First-principles data

Calculations on Hf5SiN8 (I-4) with HSE06@PBE yield a calculated energy gap of 2.70 eV.